First-principles data

SCAN predicts that LiNbO₃ (space group P4/mbm, no. 127) has a total energy with respect to the R3c structure of 126.2 meV per atom.
rigid-ion Morse (force field) predicts that ilmenite-type ZnGeO3 (space group R-3) has a total energy with respect to the R3c structure of 25.33 meV per atom.
revTPSS predicts that TiRuO₃ (space group Cc, no. 9) (remark: doubtful: it includes the strain energy of another functional's geometry) has a total energy with respect to the R3c structure of -2.02 meV per atom.